Computed values

* orthorhombic silicon diselenide, ε_biax = -0.75% in the (001) plane: r²SCAN+D3(BJ) frequency of the lowest Γ-point optical mode (negative values denote imaginary frequencies) 54.70 cm^-1
* orthorhombic O6Pt3Zn (#65): r²SCAN heat of formation -0.87 eV/atom
* tetragonal lithium gallium oxide (#99): MACE-MPA-0 (machine-learned potential) (remark: doubtful: it includes the strain energy of another functional's geometry) heat of formation -1.70 eV/atom
* βII-lithium orthovanadate: GGA-PBE (remark: doubtful) hole eff. mass (directional harmonic avg.) 2.896 m_0
* cubic AgGa2Li (#225): GGA-PBEsol V/N 15.8 Å3/atom
* orthorhombic BaCd2O3 (#65), pressurized to 2 GPa: GGA-PBEsol V/N 17.0 Å3/atom
* tetragonal O6Pb2SnTi (#123): GGA-PBE V/N 13.2 Å3/atom
* rhombohedral SSeZn2 (#160), uniaxial strain ∥ [0001]: +2.4%: GGA-PBEsol E(ε) − E(0) 3.845 meV atom⁻¹, uniaxial normal stress (compression negative) 2.605 GPa